r2SCAN meta-GGA gives a freestanding NW (wire axis ∥ [100], D = 0.8 nm) of Al₃Sc (scandium trialuminide) [Pm3̄m, no. 221] (one 12-atom Al₉Sc₃ unit per period, alternative magnetic configuration with atomic moments totaling 0.22 μB, the largest 0.07 μB) (remark: not checked against measurements; another spin state competes) a specific ballistic conductance G_b/A along the wire axis at T = 300 K of 0.508 ×10¹⁵ S/m².
RPBE on rescaled r2SCAN geometries predicts that a freestanding NW (wire axis ∥ [100], D = 0.47 nm) of TiSi₂ (titanium disilicide) [Fddd, no. 70] (with a the shortest axis and c the longest, 6 atoms per repeat, as Ti2Si4, in a competing spin state with moments of up to 0.68 μB that sum to 0.81 μB) (remark: not checked against measurements; partly reconstructed from the ideal cut; another spin state competes; very sensitive to the Fermi level) has a specific ballistic conductance G_b/A along the wire axis at T = 300 K of 0.570 ×10¹⁵ S/m².
r2SCAN meta-GGA predicts that a freestanding NW (wire axis ∥ [110], D = 0.76 nm) of Al (aluminum) [Fm3̄m, no. 225] (8 atoms per unit cell, competing magnetic state with local moments up to 0.03 μ_B summing to 0.13 μ_B) (remark: not checked against measurements; another spin state competes) has a specific ballistic conductance G_b/A along the wire axis at T = 300 K of 1.86 ×10¹⁵ S/m².